Task: estimate the r²SCAN on HSE06 geometries result for the cadmium-tin pair (Cd$_\text{Ga}$–Sn$_\text{Ga}$) in hexagonal GaN (charge +1, spin 1/2, about Cs symmetry, nucleus: Cd with 4 N at 2.13 to 2.25 Å, part of the defect, 2.25 Å from the atom with the most spin) (remark: the isotropic part lacks core polarization).
Answer: isotropic part of the hyperfine interaction with cadmium-111 274 MHz and anisotropic ¹¹¹Cd hyperfine coupling constant b (A∥ = a + 2b) -35.6 MHz